First-principles data

Task: estimate the HSE06 result for a pair made of a lattice vacancy and hydrogen in an interstitial position (V_Ge–Hᵢ) in germanium (Ge) (at the measured lattice, charge -2, spin 1/2, about Cs symmetry, nucleus: Ge with 4 Ge at 2.45 to 2.46 Å, 4.31 Å from the atom with the most spin, mean of 2 alike) (remark: probably depends on the cell's size; sensitive to the k-mesh; the isotropic part lacks core polarization).
Answer: ⁷³Ge Fermi contact hyperfine interaction -4.01 MHz and b(⁷³Ge) (hyperfine tensor with A∥ = a + 2b) -1.05 MHz

Q: What does r²SCAN on HSE06 geometries give for a pair made of a tin atom occupying a germanium lattice site and a vacancy on the silicon sublattice (Sn_Ge–V_Si) in zinc-blende SiGe (an ordered alloy, charge 0, spin 1, about C3v symmetry, nucleus: Ge with 4 Si at 2.39 to 2.41 Å, 4.01 Å from the atom with the most spin, mean of 6 alike) (remark: the ground state is unsure; probably depends on the cell's size; the isotropic part lacks core polarization)?
A: The ⁷³Ge Fermi contact hyperfine interaction is -2.61 MHz and the b(⁷³Ge) (hyperfine tensor with A∥ = a + 2b) is -0.90 MHz.

Q: What does PBEsol on HSE06 geometries give for a pair made of an aluminum atom occupying a germanium lattice site and a gallium atom occupying a germanium lattice site (Al_Ge–Ga_Ge) in argutite (germanium dioxide) (charge -1, spin 1/2, about Cs symmetry, nucleus: Ge with 6 O at 1.86 to 1.93 Å, 3.32 Å from the atom with the most spin) (remark: the isotropic part lacks core polarization)?
A: The ⁷³Ge Fermi contact hyperfine interaction is 1.96 MHz and the b(⁷³Ge) (hyperfine tensor with A∥ = a + 2b) is -0.03 MHz.